| Compound | Symmetry | Method | Result |
|---|---|---|---|
| cubic Au7Cr | Fm-3m, no. 225 | r2SCAN meta-GGA | magnetic moment at the Cr site 3.93 μ_B |
| monoclinic Al4In2Y3 | C2/m, no. 12 | r2SCAN meta-GGA | dip position in the reflection spectrum 580 nm; reflectance at the dip 52 % |
| Zn4Ga | R-3m | r2SCAN meta-GGA | E_form 0.06 eV/atom |
| monoclinic PtK2S15 | Cc, no. 9 | r2SCAN+rVV10 | energy above the hull (EAH) 15 meV/atom; cohesive energy 3.35 eV/atom; theoretical density 2.80 g/cm^3; ΔEf with SOC -0.339 eV/atom |
| tetragonal SnGaMn6C2 | P4/mmm, no. 123 | r2SCAN meta-GGA | nearest-neighbour Mn–C distance 1.99 Å; nearest-neighbour Mn–Ga distance 2.80 Å; nearest-neighbour Mn–Sn distance 2.89 Å |
| tetragonal CuCrSrAs2 | I-4m2, no. 119 | r2SCAN meta-GGA | magnitude of CQ(Cr) 7.15 MHz; highest NQR transition frequency for Cr 3.57 MHz; electric field gradient Vzz at Cu 2.06 ×10²¹ V/m²; asymmetry parameter η of the Cu EFG tensor 0.00; magnitude of CQ(Cu) 11.0 MHz; highest NQR transition frequency for Cu 5.49 MHz |
| monoclinic InPt2Sr2 | C2/c, no. 15 | r2SCAN meta-GGA | ρ × λ (worst axis) 51.1 ×10⁻¹⁶ Ω m² |
| orthorhombic Ru2Y3Ge2 | Pbcm, no. 57 | r2SCAN meta-GGA | electric field gradient Vzz at Ru 15.6 ×10²¹ V/m²; asymmetry parameter η of the Ru EFG tensor 0.56; magnitude of CQ(Ru) 174 MHz; highest NQR transition frequency for Ru 49.5 MHz |
| monoclinic Na6Si2S7 | C2/c, no. 15 | r2SCAN meta-GGA | energy above the hull (EAH) 0.0 meV/atom; cohesive energy 3.68 eV/atom; theoretical density 2.07 g/cm^3 |
| orthorhombic PtK2Cl3F | Amm2, no. 38 | r2SCAN+rVV10 shifted to the HSE06 gap | direct absorption edge (α = 1 μm⁻¹) 4.49 eV; calculated energy difference ΔE (absorption onset minus band gap) 1.26 eV; direct absorption edge (α = 10 μm⁻¹) 5.63 eV; direct contribution to the absorption coefficient at 589 nm 0.00 per μm; ideal solar cell efficiency for a 0.5 μm thick absorber with direct absorption only 0.2 % |
| tetragonal Zn2Au3Ta | P4/mmm, no. 123 | r2SCAN meta-GGA | Drude plasma energy ħΩ_p 6.72 eV; √⟨v_F²⟩ 9.14 ×10⁵ m/s; λ × ρ0 10.2 ×10⁻¹⁶ Ω m²; minimum plasma energy ħω_p 5.18 eV; maximum plasma frequency 7.37 eV; resistivity scaling figure of merit ρλ for the best axis 8.41 ×10⁻¹⁶ Ω m² |
| orthorhombic SrRa2F6 | Immm, no. 71 | r2SCAN meta-GGA | n-type DOS effective mass 0.46 m₀; conduction-band effective DOS at 300 K 7.8e+18 cm^-3; energy of the next conduction band above the lowest one 1.25 eV; hole effective mass 9.9 m₀; DOS effective mass m*_DOS (holes) 15 m₀; Nv at 300 K 1.4e+21 cm^-3 |
| tetragonal Mo2Nd2O7 | I41/a, no. 88 | r2SCAN+U | M_tot (excl. 4f) 4 μB per formula unit; μ₀M (excl. 4f moments) 0.32 T |
| tetragonal CaO2 | I4/mmm, no. 139 | r2SCAN meta-GGA | bulk modulus of elasticity 72.8 GPa |
| Na3Tl3CoO8 | R-3m | r2SCAN meta-GGA | cell volume per atom 13.4 A^3/atom |
| monoclinic EuK3F7 | Cm, no. 8 | r2SCAN meta-GGA | Nv at 300 K 1.2e+21 cm^-3; energy separation to the next valence band of the same spin 0.01 eV; E_VBM − E_VBM(opposite spin) 0.10 eV |
| monoclinic Al2Ba3Ge4 | C2/m, no. 12 | r2SCAN meta-GGA | stiffness matrix element C11 70.0 GPa; stiffness matrix element C12 37.9 GPa; stiffness matrix element C13 19.8 GPa; stiffness matrix element C22 98.9 GPa; stiffness matrix element C23 13.6 GPa; stiffness matrix element C33 110 GPa |
| hexagonal VZr2B6 | P6/mmm, no. 191 | r2SCAN meta-GGA | Bader volume averaged over Zr sites 11.4 Å³; Bader volume averaged over V sites 9.5 Å³; Bader volume averaged over B sites 9.0 Å³ |
| orthorhombic IrSnAgS3 | Cmcm, no. 63 | r2SCAN meta-GGA | mean energy of the filled iridium 5d states measured from the Fermi level -2.94 eV; number of 3p electrons per sulfur atom in filled states 4.5; mean energy of the filled sulfur 3p states measured from the Fermi level -3.80 eV |
| triclinic C18H14N4 | P-1, no. 2 | r2SCAN+rVV10 | Bader volume averaged over C sites 9.9 Å³; Bader volume averaged over H sites 6.2 Å³; Bader volume averaged over N sites 18.8 Å³ |
| monoclinic AgSc4 | C2/m, no. 12 | r2SCAN meta-GGA | Drude plasma energy ħΩ_p 2.60 eV; √⟨v_F²⟩ 2.38 ×10⁵ m/s; λ × ρ0 18.6 ×10⁻¹⁶ Ω m²; minimum plasma energy ħω_p 2.19 eV; maximum plasma frequency 3.12 eV; resistivity scaling figure of merit ρλ for the best axis 13.5 ×10⁻¹⁶ Ω m² |
| rhombohedral UHTe2 | R3m, no. 160 | r2SCAN+rVV10 | energy above the hull (EAH) 94 meV/atom; cohesive energy 4.03 eV/atom; theoretical density 8.33 g/cm^3; ΔEf with SOC -0.730 eV/atom |
| BaPdPtAl2 | P4/nmm | r2SCAN meta-GGA | stiffness matrix element C11 115 GPa; stiffness matrix element C12 68.8 GPa; stiffness matrix element C13 71.5 GPa; stiffness matrix element C33 101 GPa; stiffness matrix element C44 30.3 GPa; stiffness matrix element C66 6.2 GPa |
| triclinic ZnLi10P4S16 | P1, no. 1 | r2SCAN meta-GGA | valence-band separation Ev1 − Ev2 0.07 eV |